Simulation summary

With LDA, we obtain for the (100) face of V3B2 [P4/mbm, no. 127] (film thickness 5.7 Å) a density of electronic states g(E) within roughly 0.2 eV on either side of the Fermi level of 0.948 states/eV per atom.